{"compound": "AlGaO3", "space_group": "Pm", "method": "PW91", "remark": "doubtful: it includes the strain energy of another functional's geometry", "energy of formation [eV per atom]": -2.4}
{"compound": "ordered Sn0.25Ge0.75", "space_group": "P3m1", "method": "r²SCAN", "energy of formation [eV per atom]": 0.1}
{"compound": "MoCrCN", "space_group": "P3m1", "method": "GGA-PBEsol", "remark": "doubtful: it includes the strain energy of another functional's geometry", "energy of formation [eV per atom]": -0.3}
{"compound": "ordered TiNCl0.75Br0.25", "space_group": "Fmm2", "system": "freestanding sheet, 1 layer", "method": "PBE+D3(BJ)", "energy of formation [eV per atom]": -1.6}